Simulation summary

When Ag2Al2Te3Se in C2 is calculated with r2SCAN and r2SCAN+rVV10, the optical dielectric constant is 7.27, the ionic part of the relative permittivity is 1.97, the refractive index n is 2.70, the Δn is 0.043, the reflectance R (hν < E_g) is 0.211 and the high-frequency polarizability α_∞ is 37.0 Å³ per formula unit.
When Cu2MoSe4 in I-42m is calculated with r2SCAN+rVV10 and r2SCAN, the elastic constant C11 is 100 GPa, the elastic constant C12 is 15.1 GPa, the elastic constant C13 is 12.6 GPa, the elastic constant C33 is 30.6 GPa, the elastic constant C44 is 12.3 GPa and the elastic constant C66 is 23.3 GPa.
When alpha-quartz-type beryllium difluoride is calculated with r²SCAN, the highest electromechanical coupling k² in the thickness-shear mode is 1.1 %, the highest e_31,f under substrate clamping is 0.10 C/m² and the largest piezoelectric energy harvesting (PEH) figure of merit is 0.31 GPa.
When sodalite-type Ca4Al6O12S in I-43m is calculated with r²SCAN (remark: signs depend on the cell's orientation), the d14 is 12.2 pC/N.
When IrSiSe in P21/c is calculated with r²SCAN, the lattice vibrational free energy at 50 K is 44 meV per atom, the lattice vibrational free energy at 100 K is 42 meV per atom, the lattice vibrational free energy at 200 K is 29 meV per atom, the lattice vibrational free energy at 298 K is 6 meV per atom, the lattice vibrational free energy at 600 K is -103 meV per atom and the lattice vibrational free energy at 1000 K is -307 meV per atom.
When Rb2Ga2P2S9 in Pmn21 is calculated with r2SCAN+rVV10 and r2SCAN, the longitudinal e_max is 0.06 C/m², the magnitude of d_h is 0.5 pC/N, the (k_t²)_max is 0.3 %, the highest e_31,f under substrate clamping is 0.15 C/m² and the largest piezoelectric energy harvesting (PEH) figure of merit is 0.39 GPa.
When Pb3Mg3(TeO6)(PO4)2 in P321 is calculated with r²SCAN, the n_o is 1.863 and the index of refraction for c-polarized light is 1.818.
We ran r2SCAN and r2SCAN+rVV10 on TlHoTe2 in R-3m and found that its ω_LO,max is 161 cm-1.
We ran r²SCAN on SrAlNbO5 in C2/c and found that its ε(0) is 67.3.
We ran r2SCAN with spin–orbit coupling on ordered Hg0.5Cd0.5S in R3m (remark: The undoped crystal's own electrons and holes change the coefficient by 10 μV/K or more up to 10¹⁸ per cm³ at 600 K and up to 10¹⁹ at 900 K, and the second set's often at heavier doping and lower temperature too. Those values, of which some even have their sign reversed, hang on the gap, and on giving electrons and holes the same relaxation time. r2SCAN usually makes a gap too narrow. HSE06 gives these bands a gap of 1.11 eV) and found that its thermopower of the undoped material at 300 K assuming DOS-proportional scattering is -812 uV/K, its thermopower of the undoped material at 600 K assuming DOS-proportional scattering is -378 uV/K and its thermopower of the undoped material at 900 K assuming DOS-proportional scattering is -238 uV/K.
We ran HSE06 with spin–orbit coupling on hole carriers in YBO2Se in Cmc21 and found that its thermopower at 900 K for a doping level of 1e+18 cm⁻³ is 624 uV/K, its thermopower at 900 K for a doping level of 1e+19 cm⁻³ is 426 uV/K, its thermopower at 900 K for a doping level of 1e+20 cm⁻³ is 228 uV/K and its thermopower at 900 K for a doping level of 1e+21 cm⁻³ is 63 uV/K.
We ran r2SCAN with spin–orbit coupling on n-type carriers in Mg6PdO8 in Fm-3m and found that its thermopower at 300 K for a doping level of 1e+18 cm⁻³ is -568 uV/K, its thermopower at 300 K for a doping level of 1e+19 cm⁻³ is -371 uV/K, its thermopower at 300 K for a doping level of 1e+20 cm⁻³ is -184 uV/K and its thermopower at 300 K for a doping level of 1e+21 cm⁻³ is -54 uV/K.
When hole carriers in YBiO4 in P2/c is calculated with r2SCAN with spin–orbit coupling (remark: The undoped crystal's own electrons and holes change the coefficient by 10 μV/K or more up to 10¹⁸ per cm³ at 900 K, and the second set's often at heavier doping and lower temperature too. Those values hang on the gap, and on giving electrons and holes the same relaxation time. r2SCAN usually makes a gap too narrow. HSE06 gives these bands a gap of 2.20 eV), the thermopower at 300 K for a doping level of 1e+18 cm⁻³ is 660 uV/K, the thermopower at 300 K for a doping level of 1e+19 cm⁻³ is 462 uV/K, the thermopower at 300 K for a doping level of 1e+20 cm⁻³ is 268 uV/K and the thermopower at 300 K for a doping level of 1e+21 cm⁻³ is 100 uV/K.
We ran r2SCAN+U on Ruddlesden-Popper dicalcium manganate in I41/acd and found that its Ca RMS displacement per axis at 298 K is 0.084 Å, its Mn RMS displacement per axis at 298 K is 0.053 Å and its O RMS displacement per axis at 298 K is 0.084 Å.
When Ba2Bi2Si4O13 in C2/c is calculated with r²SCAN, the r.m.s. amplitude of vibration of barium parallel to the a axis at 298 K is 0.103 Å, the u_rms(Ba) along b at 298 K is 0.095 Å, the rms displacement of Ba along c at 298 K is 0.086 Å, the r.m.s. amplitude of vibration of bismuth parallel to the a axis at 298 K is 0.081 Å, the u_rms(Bi) along b at 298 K is 0.087 Å and the rms displacement of Bi along c at 298 K is 0.077 Å.
When BaFe2Se4 in I4/m is calculated with r²SCAN (remark: has imaginary modes), the min. phonon freq. (imag. as negative) is -26 cm-1 and the high-frequency edge of the phonon DOS is 311 cm-1.